First-principles data

amorphous InGaZnO4 of low density (5.24 g/cm³), In atom (bonded to 6 O at 2.10 to 2.26 Å), defect-free, quenched sample 3 by HSE06 on r²SCAN geometries (remark: such values missed their lab check, which had only other elements; a learned potential made the glass; the sign means little, as η is near 1) → C_Q (e²qQ/h) of ¹¹⁵In -158 MHz